DFT results

MoSi2 (I4/mmm), cleavage through a sheet of Si on Mo sites in the (001) plane, C11b structure, 2.44 Si per nm² or 1 per 4 primitive cells of the plane, neutral cell, cut between atomic planes 1.33 Å apart, with Si outermost on both sides
functional: r²SCAN
remark: not checked against measurements
E_seg per Si atom (bulk → relaxed cleavage surface, negative values weaken cohesion): -2.93 eV
relaxed (W_sep − W_sep,pure)/W_sep,pure: -23.2 %
energy per unit cross-sectional area to cleave into two relaxed surfaces: 3.78 J/m²

molybdenum (No. 229), brittle cleavage along a (100) sheet of Si solutes occupying Mo lattice sites, 2.52 Si per nm² or 1 per 4 primitive cells of the plane, neutral cell, cut between atomic planes 1.58 Å apart
functional: r²SCAN
remark: this method missed its lab check; r2SCAN probably overstates the clean faces' magnetism
E_seg per Si atom (bulk → relaxed cleavage surface, negative values weaken cohesion): -1.33 eV
relaxed (W_sep − W_sep,pure)/W_sep,pure: -7.9 %